Computed values

V_S carrying 2 extra F atoms near the amorphous Al2O3/single-layer MoS2 interface, within 1L MoS2, 1.5 Å away from interface no. 1 by HISS (remark: one site in one model; includes a wider rearrangement of the stack; its depth differs with its charge; the same calculation in HSE06 missed its lab check) => defect level (0/-1) above the valence band edge of monolayer MoS2 1.20 eV